Calculations on the reaction Si2H6(g) → Si2H5* + H* (dissociative adsorption; Si2H5 goes to the Ge atom and H to the Si atom) at two bonded surface atoms (bare Si and bare Ge) on otherwise H-terminated Si(110) (1.25 nm² cell) with transition-state theory on rev-vdW-DF2//r2SCAN+rVV10 (remark: r2SCAN+rVV10 missed its lab check on barriers) yield a log10 of the surface reaction rate constant in s⁻¹, starting from the adsorbed state, at 800 °C of 10.2 and a log10 of the surface reaction rate constant in s⁻¹, starting from the adsorbed state, at 1000 °C of 10.5.
With transition-state theory on HSE06-D3(BJ)//r2SCAN+rVV10, we obtain for the reaction O-Ru(EtCp)* + H2O → O-Ru(OH)* + EtCpH (co-reactant's ligand exchange; following O-H* + Ru(EtCp)(dmpd) → O-Ru(EtCp)* + Hdmpd; the grafted Ru is bonded to one O and one OH of the surface; dmpd = 2,4-dimethylpentadienyl) on low-cristobalite SiO$_{2}$(101) with 4.9 single silanol groups per square nanometre (1.63 nm² cell) (remark: r2SCAN+rVV10 missed its lab check on barriers; a lower path may exist; a spin crossing wasn't calculated; the products lie above the transition state) a log10 of the surface reaction rate constant in s⁻¹, starting from the adsorbed state, at 300 °C of 2.2 and a log10 of the surface reaction rate constant in s⁻¹, starting from the adsorbed state, at 400 °C of 3.6.